Computed values

Calculations on tetragonal Mg3TaAu4 (P4/mmm, No. 123) (fixed Mg3HfAu4 cell) with DFT-r2SCAN yield a C33 of 121.3 GPa, a C44 of 61.05 GPa, a ν_VRH of 0.331, a polycrystalline longitudinal elastic wave velocity v_l of 3.408 km/s, a S-wave velocity of the polycrystalline material of 1.714 km/s and a Debye temperature derived from elastic moduli of 218.4 K.
With rev-vdW-DF2, we obtain for trigonal Ti2SnSe6 (P-31m, No. 162) (fixed Hf2SnSe6 cell) a C33 of 9.03 GPa, a C44 of 5.30 GPa and a ν_VRH of 0.360.
With DFT-PBEsol, we obtain for tetragonal Ba5AuZn4 (P4/mmm, No. 123) a C33 of 40.98 GPa, a C44 of 18.80 GPa, a ν_VRH of 0.264, a polycrystalline longitudinal elastic wave velocity v_l of 2.788 km/s, a S-wave velocity of the polycrystalline material of 1.579 km/s and a Debye temperature derived from elastic moduli of 165.8 K.
With DFT-PBEsol, we obtain for trigonal RbCdInCl6 (P312, No. 149) a C33 of 15.76 GPa, a C44 of 6.84 GPa, a ν_VRH of 0.329, a polycrystalline longitudinal elastic wave velocity v_l of 2.857 km/s, a S-wave velocity of the polycrystalline material of 1.444 km/s and a Debye temperature derived from elastic moduli of 153.4 K.
Calculations on CSi3 (P-4m2) with DFT-r2SCAN yield a C33 of 262.3 GPa, a C44 of 127.4 GPa, a ν_VRH of 0.205, a theoretical Vickers hardness (H_v, empirical model) of 14.66 GPa, a polycrystalline longitudinal elastic wave velocity v_l of 9.811 km/s and a S-wave velocity of the polycrystalline material of 5.973 km/s.
With DFT-PBEsol, we obtain for tetragonal ZnLuAlS4 (I-4, No. 82) a C33 of 17.04 GPa, a C44 of 16.12 GPa, a ν_VRH of 0.324, a polycrystalline longitudinal elastic wave velocity v_l of 3.169 km/s, a S-wave velocity of the polycrystalline material of 1.619 km/s and a Debye temperature derived from elastic moduli of 196.0 K.
Calculations on tetragonal MoV2N (P4/nmm, No. 129) with DFT-r2SCAN (remark: doubtful) yield a C33 of 410.2 GPa.
Calculations on rhombohedral TlIn4I5 (R-3m, No. 166) with WC yield a C33 of 24.76 GPa, a C44 of 18.35 GPa, a ν_VRH of 0.341, a polycrystalline longitudinal elastic wave velocity v_l of 2.425 km/s, a S-wave velocity of the polycrystalline material of 1.190 km/s and a Debye temperature derived from elastic moduli of 117.0 K.
With DFT-PBEsol, we obtain for rhombohedral Ta3Ru4Zn (R-3m, No. 166) a C33 of 419.4 GPa, a C44 of 94.82 GPa, a ν_VRH of 0.326, a polycrystalline longitudinal elastic wave velocity v_l of 5.327 km/s, a S-wave velocity of the polycrystalline material of 2.709 km/s and a Debye temperature derived from elastic moduli of 367.6 K.
Calculations on tetragonal Mg4Bi2N (I4/mmm, No. 139) with DFT-PBEsol yield a C33 of 101.1 GPa, a C44 of 7.09 GPa, a ν_VRH of 0.368, a polycrystalline longitudinal elastic wave velocity v_l of 3.650 km/s, a S-wave velocity of the polycrystalline material of 1.667 km/s and a Debye temperature derived from elastic moduli of 205.5 K.
Calculations on tetragonal LaScO (P4/nmm, No. 129) (fixed LaAlO cell) with DFT-r2SCAN yield a C33 of 134.3 GPa, a C44 of 12.87 GPa, a ν_VRH of 0.366, a polycrystalline longitudinal elastic wave velocity v_l of 4.776 km/s, a S-wave velocity of the polycrystalline material of 2.195 km/s and a Debye temperature derived from elastic moduli of 260.6 K.
Calculations on rhombohedral InBi2Se4 (R-3m, No. 166) with rVV10 yield a C33 of 48.73 GPa, a C44 of 20.71 GPa and a ν_VRH of 0.337.
With DFT-PBEsol, we obtain for hexagonal NiVSb2 (P63/mmc, No. 194) a C33 of 208.3 GPa, a C44 of 95.27 GPa, a ν_VRH of 0.296, a polycrystalline longitudinal elastic wave velocity v_l of 5.013 km/s, a S-wave velocity of the polycrystalline material of 2.700 km/s and a Debye temperature derived from elastic moduli of 343.0 K.
Calculations on Pt2NiAl4 (R-3m) with DFT-PBEsol yield a C33 of 258.9 GPa, a C44 of 36.66 GPa, a ν_VRH of 0.387, a polycrystalline longitudinal elastic wave velocity v_l of 4.915 km/s, a S-wave velocity of the polycrystalline material of 2.107 km/s and a Debye temperature derived from elastic moduli of 289.3 K.
With DFT-PBEsol, we obtain for tetragonal Y6Ga3O2 (I4/mmm, No. 139) a C33 of 130.2 GPa, a C44 of 26.48 GPa, a ν_VRH of 0.291, a polycrystalline longitudinal elastic wave velocity v_l of 4.909 km/s, a S-wave velocity of the polycrystalline material of 2.663 km/s and a Debye temperature derived from elastic moduli of 317.1 K.
With DFT-r2SCAN, we obtain for La2TaPt4Si3 (P-4m2) a C33 of 209.2 GPa, a C44 of 67.58 GPa, a ν_VRH of 0.345, a polycrystalline longitudinal elastic wave velocity v_l of 4.444 km/s, a S-wave velocity of the polycrystalline material of 2.161 km/s and a Debye temperature derived from elastic moduli of 271.0 K.